| formula | case | theory | remark | polarisation along the film normal at mid-thickness as a proportion of its bulk value [%] |
|---|---|---|---|---|
| tetragonal P4mm PbTiO₃(001) ferroelectric capacitor with Pt(001) electrodes under short-circuit boundary conditions | ferroelectric thickness 17 cation layers, PbO terminal planes, -3% strain along both in-plane axes, fcc platinum contacts strained to match the film, ideally abrupt interfaces, one domain | r2SCAN+rVV10 | not checked against measurements | 96 |
| short-circuited Rh(111)/wurtzite AlN(0001)/Rh(111) capacitor | 8 cation planes in the film, lattice mismatch taken up by straining the fcc rhodium, sharp-interface monodomain model | r2SCAN+rVV10 | not checked against measurements | 100 |
| a shorted capacitor of tetragonal (P4mm) PbTiO3 (001) between RuO2-ended SrRuO3(001) electrodes | 17 cation planes thick, ending in PbO, at -1% biaxial strain, cubic perovskite SrRuO3 strained to fit the film, abrupt single-domain model | r2SCAN+rVV10 | not checked against measurements; carriers spilled into the film in r2SCAN+rVV10, so barriers and fields reflect a pinned band edge, not the interface | 79 |
| short-circuited Al(111)/wurtzite Al₀.₆₇Sc₀.₃₃N(0001)/Al(111) capacitor | 8 cation planes thick, ordered alloy with zigzag chains of the rarer cation, fcc Al strained to fit the film, abrupt single-domain model, with 2/3 N added for each outermost cation at its top interface, polarized away from the top interface | r2SCAN+rVV10 | not checked against measurements; an electrode reconstructed | 100 |